Computed values

PbSe2 in I4/mcm, No. 140 by RPA@r²SCAN → ΔH_f -0.4 eV/atom
ScPtCo4 in F-43m by GGA-PBEsol → ΔH_f -0.3 eV/atom
AlScYAg in F-43m, No. 216 by r2SCAN meta-GGA → ΔH_f -0.4 eV/atom
Ga4PtAu3 in P4/mmm, No. 123 by HSE06 hybrid DFT → ΔH_f -0.2 eV/atom
In2MgSr3 in P4/mmm, No. 123 by SG4 → ΔH_f -0.3 eV/atom
Nb3Ta2TiC3 in R3, No. 146 by GGA-PBEsol → ΔH_f -0.6 eV/atom
CuSnO2 in P63/mmc by BLYP (remark: doubtful: it includes the strain energy of another functional's geometry) → ΔH_f -0.6 eV/atom
CaSr2BN3 in P4/mmm, No. 123 by MACE-MPA-0 (machine-learned potential) → ΔH_f -1.0 eV/atom
ZnTi6Sb2 in P-62m, No. 189 by HSE06 hybrid DFT → ΔH_f -0.4 eV/atom
TaTi2N3 in Immm, No. 71 by GGA-PBEsol → ΔH_f -1.7 eV/atom
Al2ZnGeO6 in P-3m1, No. 164 by DFT-LDA (remark: doubtful: it includes the strain energy of another functional's geometry) → ΔH_f -2.4 eV/atom
GaAsSSe3 in P1, No. 1 by DFT-LDA (remark: doubtful: it relaxed to a cell whose proportions differ from the given one's by over 8%) → ΔH_f -0.2 eV/atom
Rb2PoBr6 in I4/m, No. 87 by DFT-LDA → ΔH_f -1.4 eV/atom
RbY2TlSe4 in P-6m2 by r2SCAN meta-GGA → ΔH_f -1.8 eV/atom
HgZnMgO3 in P2/m, No. 10 by r2SCAN meta-GGA → ΔH_f -1.6 eV/atom
Mg2BaS3 in P-3m1, No. 164 by vdW-DF-cx (remark: doubtful: it includes the strain energy of another functional's geometry) → ΔH_f -1.8 eV/atom
CsRbPdH2 in R3m by PET-OMat-S (machine-learned potential) → ΔH_f -0.3 eV/atom
Zn3MgGe4O12 in C2, No. 5 by GGA-PBEsol → ΔH_f -1.8 eV/atom
Zn3Sr2 in Immm, No. 71 by HSE06 hybrid DFT (remark: doubtful: it includes the strain energy of another functional's geometry) → ΔH_f -0.2 eV/atom
Ga4TeSe2S in Pm, No. 6 by DFT-LDA → ΔH_f -0.5 eV/atom
In2Ga2AlP5 in I-4m2 by DFT-LDA (remark: doubtful: it includes the strain energy of another functional's geometry) → ΔH_f -0.4 eV/atom
CoTiS2 in P-31m, No. 162 by r2SCAN meta-GGA → ΔH_f -1.1 eV/atom
Ti2Zr2SiGe in Imma, No. 74 by r²SCAN+D3(BJ) → ΔH_f -0.9 eV/atom
Ir2HfSc2 in P-3m1, No. 164 by SCAN → ΔH_f -1.0 eV/atom
CuAuZr in P-6m2, No. 187 by DFT-LDA → ΔH_f -0.4 eV/atom
Zn3MgGe4As8 in P1, No. 1 by HSE06 hybrid DFT → ΔH_f -0.3 eV/atom
Bi2SnZn in R3m, No. 160 by r2SCAN meta-GGA → ΔH_f 0.1 eV/atom
Ga6Ir2CeLa in Amm2, No. 38 by OFR2 → ΔH_f -0.7 eV/atom
Cd2Pt4Y3Ca in C2, No. 5 by DFT-LDA (remark: doubtful: it includes the strain energy of another functional's geometry) → ΔH_f -0.9 eV/atom
BeCd4S5 in I-4 by r2SCAN meta-GGA → ΔH_f -0.9 eV/atom
MgSr2Se3 in Immm, No. 71 by r2SCAN meta-GGA → ΔH_f -2.0 eV/atom
ordered Hf0.5Zr0.5Mn2 in F-43m, No. 216 by TM (remark: doubtful: it includes the strain energy of another functional's geometry) → ΔH_f -0.2 eV/atom